Calculations on Ti adatom on free-standing monolayer GaS with r2SCAN+rVV10 with spin–orbit coupling (remark: such values missed their lab check) yield a transition level ε(+2/+1) measured from the VBM of 0.21 eV, a transition level ε(+2/+1) measured down from the CBM of 2.59 eV, a Fermi-level position of the +2/+1 charge-state transition, with the vacuum level as zero of -6.28 eV, a transition level ε(+1/0) measured from the VBM of 1.00 eV, a transition level ε(+1/0) measured down from the CBM of 1.81 eV and a Fermi-level position of the +1/0 charge-state transition, with the vacuum level as zero of -5.49 eV. Calculations on interstitial chromium in 2H-MoS2 (space group P63/mmc, No. 194) with DD-RSH-CAM (remark: a lower state may be missing; less sure for a partly filled d or f shell; this method missed its lab check) yield a transition level ε(+2/+1) measured from the VBM of 0.50 eV and a transition level ε(+2/+1) measured down from the CBM of 0.97 eV. Calculations on interstitial phosphorus in α-quartz O2Si (space group P3221, No. 154) with r2SCAN with HSE06 band edges (remark: a lower state may be missing; an unsure finite-size correction; the host's gap may be too narrow) yield a transition level ε(+3/+2) measured from the VBM of 1.81 eV, a transition level ε(+3/+2) measured down from the CBM of 5.99 eV, a transition level ε(+2/+1) measured from the VBM of 2.79 eV and a transition level ε(+2/+1) measured down from the CBM of 5.01 eV. With r2SCAN+rVV10 with HSE06 band edges, we obtain for copper on the tungsten site in tungstenite (S2W) (space group P63/mmc, No. 194) (remark: less sure for a partly filled d or f shell; a lower state may be missing; this method missed its lab check) a transition level ε(−1/−2) measured from the VBM of 1.19 eV and a transition level ε(−1/−2) measured down from the CBM of 0.39 eV.